Compound, Symmetry, Case, Method, Lowest ω_opt(Γ) (< 0 if imaginary) [1/cm]
MoWS3Te, "P3m1, #156", "(0001) in-plane biaxial strain of +3%, no out-of-plane cell relaxation", PET-OMat-S+D3(BJ) (machine-learned potential), 24.89